Calculated properties

[r2SCAN+rVV10] K2RuBr2Cl4 (space group Fmmm): nearest neighbours (Ru–Cl) = 2.29 Å, nearest neighbours (Ru–Br) = 2.50 Å, nearest neighbours (K–Br) = 3.43 Å
[DFT-r2SCAN] YbFe6Ge6 (space group P6/mmm): mean interband ε2 from 800 to 2500 nm = 40